We ran r2SCAN+rVV10 on ordered Cs0.5Na1.5TlI3 (space group C2/m) and found that its DOS-weighted average of E − E_VBM over occupied I 5p states is -1.36 eV. When NaYbSiO4 (space group Pnma) is calculated with r²SCAN, the bulk modulus divided by modulus of rigidity is 2.11, the longitudinal sound velocity is 5.76 km/s, the transverse elastic wave velocity vt is 3.11 km/s, the average speed of sound is 3.47 km/s, the Debye temperature θD is 443 K and the κL,min is 1.2 W/m·K.